formula	symmetry	system	functional	remark	formation energy relative to that of interstitial B next to a vacancy of Ti [eV]
TiSi	Pnma	rearranged defect that replaces one Ti with B	RPBE	not checked against measurements	-0.31